| Formula | Space group | Case | Functional | Density of states within about 0.2 eV of the Fermi energy [states/eV per atom] |
|---|---|---|---|---|
| rhombohedral InAlTe3 | R3m, #160 | atomically thin sheet, 1-layer-thick film | r2SCAN meta-GGA | 0.242 |